[DD-PBE0 on HSE06 geometries] ferroelectric orthorhombic hafnium dioxide, Ta_Hf center, charge -2, spin 1/2, about C1 symmetry, nucleus: Hf with 7 O at 2.05 to 2.44 Å, 3.09 Å from the atom with the most spin (remark: this charge is never the stable one; the electron may be partly the host's own): Voronoi atomic spin population ρ = 0.074 electrons